{"formula": "2H-tungsten diselenide", "case": "phosphorus incorporated on the selenium sublattice adjacent to rhenium incorporated on the tungsten sublattice, 2H, expt. lattice, 0 charge state", "xc": "r2SCAN", "Bader charge of W (mean over 2 atoms 2.6 Å from the defect's centre) [e]": 1.07, "Bader charge of Se (mean over 3 atoms 2.6 Å from the defect's centre) [e]": -0.45, "Bader charge of Se (mean over 2 atoms 3.5 Å from the defect's centre, the lower in value of 2 sorts there) [e]": -0.54, "Bader charge of Se (mean over 2 atoms 3.5 Å from the defect's centre, the higher in value of 2 sorts there) [e]": -0.47, "Bader charge of W (mean over 2 atoms 3.5 Å from the defect's centre) [e]": 1.11, "Bader charge of Se (mean over 2 atoms 4.2 Å from the defect's centre) [e]": -0.54}
{"formula": "W(110)/monoclinic HfO2(010)/W(110) with an excess of 5.6 O atoms nm⁻²", "case": "W atom (bonded to 1 C at 2.03 Å, 1 O at 2.55 Å and 9 W at 2.65 to 3.19 Å; bonded to the added C; in the electrode's outer plane) at C on O's site (1.5 Å outside the electrode's outer plane) in a stack", "xc": "r2SCAN", "remark": "one small model of the interface", "Bader charge of W (ground state) [e]": 0.49}
{"formula": "O-covered W(110) (0.50 ML, threefold sites, 2×1)", "case": "surface W atom (bonded to 2 O and 10 W, and to Cl of the adsorbate; 1.1 Å below the adsorbate-free surface's top heavy atom) beside reacted MoO2Cl2 (split into ClMoO2 (on W) and Cl (on W)), adsorbate coverage of 0.88 per nm²", "xc": "r2SCAN on r2SCAN+rVV10 geometries", "remark": "other products may be lower", "Bader charge of W (ground state) [e]": 0.76, "Bader charge of W (with the core hole, counting its charge) [e]": 0.21}
{"formula": "wurtzite ZnO(10-10) face after fluorination to 11.9 F atoms per nm²", "case": "W atom (in F6W; bonded to 6 F, and to O of the surface) of reacted WF6 (split into F5W (on O and Zn) and F (on Zn)), adsorbate coverage of 0.75 per nm²", "xc": "r2SCAN on r2SCAN+rVV10 geometries", "remark": "the surface is metastable, as it has a lower form; other products may be lower; less sure, as electrons probably drifted into a level that the hole pulls down", "Bader charge of W (with the core hole, counting its charge) [e]": 3.10, "adsorbate's gain of Bader electrons with the core hole (which overstates the charge transfer)": 0.61}